Simulation summary

[r²SCAN+rVV10] K2CuSb [Cmcm]: calculated density = 3.46 g/cm³, energy relative to competing phases = 30 meV/atom, E_coh = 2.58 eV per atom
[r²SCAN] hexagonal Zr2SnN [P6_3/mmc, hexagonal]: calculated density = 7.57 g/cm³, energy relative to competing phases = 48 meV/atom, E_coh = 6.08 eV per atom, total DOS at the Fermi energy = 0.42 per eV per atom
[r²SCAN] cubic SrPd3 [Pm-3m, cubic]: calculated density = 9.09 g/cm³, energy relative to competing phases = 169 meV/atom, E_coh = 3.89 eV per atom, total DOS at the Fermi energy = 0.66 per eV per atom
[r²SCAN] Ta4Ni4GeSi3 [Pm]: calculated density = 11.49 g/cm³, energy relative to competing phases = -1 meV/atom, E_coh = 6.34 eV per atom, total DOS at the Fermi energy = 0.51 per eV per atom
[r²SCAN] K2NiF4-type K2MgF4: calculated density = 2.88 g/cm³, energy relative to competing phases = -3 meV/atom, E_coh = 4.39 eV per atom [expt.: density = 2.88 g/cm³ (pycnometry)]
[r²SCAN] hexagonal Lu3CuSiS7 [P6_3, hexagonal]: calculated density = 6.01 g/cm³, energy relative to competing phases = 22 meV/atom, E_coh = 5.18 eV per atom
[r²SCAN] orthorhombic YbGaH [Cmcm, orthorhombic]: calculated density = 8.48 g/cm³, energy relative to competing phases = 58 meV/atom, E_coh = 3.03 eV per atom, total DOS at the Fermi energy = 0.60 per eV per atom
[r²SCAN] tetragonal CdIn2SiP4 [I-42m, tetragonal]: calculated density = 4.37 g/cm³, E_coh = 3.34 eV per atom